Crystal, Space group, System, Functional, Remark, Result
SnSi3Ge4, P-43m, (001) plane strained biaxially by -1%, GFN1-xTB (tight binding), -, strain energy 1.582 meV per atom; average in-plane stress (σ_xx + σ_yy)/2 (tensile > 0) -1.070 GPa
TaNb3C2N2, I4/mmm, (001) plane strained biaxially by -1.5%, r2SCAN meta-GGA, doubtful, strain energy 12.77 meV per atom
RuNbO4, Cmmm, [100] axis strained uniaxially by -0.8%, MACE-MPA-0 (machine-learned potential), -, strain energy 0.642 meV per atom; uniaxial tensile stress (negative in compression) -2.195 GPa
BaPbSn2O6, P4/mmm, +1.2% shear deformation between [100] and [001], MACE-MPA-0 (machine-learned potential), -, strain energy 0.499 meV per atom; shear stress τ 0.930 GPa
In3AlN4, R3m, (0001) plane strained biaxially by +1.6%, DFT (PBE), -, strain energy 6.044 meV per atom; average in-plane stress (σ_xx + σ_yy)/2 (tensile > 0) 4.162 GPa
SiGe, Pmma, [001] axis strained uniaxially by -0.8%, DFT (PBE), -, strain energy 0.460 meV per atom; uniaxial tensile stress (negative in compression) -0.821 GPa
Sb3As, R-3m, (0001) plane strained biaxially by -1.5%, DFT (PBE), doubtful, strain energy 4.006 meV per atom
In3GaTeSe3, Cm, +2% axial strain along [001] at fixed cross-section, DFT-LDA, -, strain energy 2.502 meV per atom; uniaxial tensile stress (negative in compression) 1.354 GPa
SnGeSiSe6, P2, "+1.6% equibiaxial strain in (100), other strain components zero", MACE-MPA-0 (machine-learned potential), -, strain energy 3.851 meV per atom; average in-plane stress (σ_xx + σ_yy)/2 (tensile > 0) 0.945 GPa
Ga6AlN7, C2/m, "+1% equibiaxial strain in (100), other strain components zero", GFN1-xTB (tight binding), doubtful: it relaxed to a cell whose proportions differ from the given one's by over 8%, strain energy 1.748 meV per atom; average in-plane stress (σ_xx + σ_yy)/2 (tensile > 0) 2.399 GPa
α-cristobalite GeO2, P41212, (001) plane strained biaxially by +2.4%, DFT-LDA, -, strain energy 2.317 meV per atom; average in-plane stress (σ_xx + σ_yy)/2 (tensile > 0) 1.129 GPa
NbCoAl2, P4/mmm, +0.75% shear deformation between [110] and [001], PET-OMat-S (machine-learned potential), -, strain energy 0.258 meV per atom; shear stress τ 0.756 GPa
211 MAX phase Nb2AlC, -, (11-20) plane strained biaxially by -2%, PET-OMat-S (machine-learned potential), -, strain energy 12.44 meV per atom; average in-plane stress (σ_xx + σ_yy)/2 (tensile > 0) -6.906 GPa
PtHgIn, P3m1, (0001) plane strained biaxially by -3.6%, CHGNet 0.3.0 (machine-learned potential), -, strain energy 7.331 meV per atom; average in-plane stress (σ_xx + σ_yy)/2 (tensile > 0) -1.435 GPa
Ge2As2Te5, P-3m1, (0001) plane strained biaxially by -2%, rev-vdW-DF2, -, strain energy 6.242 meV per atom; average in-plane stress (σ_xx + σ_yy)/2 (tensile > 0) -1.866 GPa
cubic perovskite CsSnI3, -, +1.6% axial strain along [001] at fixed cross-section, PW91, -, strain energy 1.349 meV per atom; uniaxial tensile stress (negative in compression) 0.534 GPa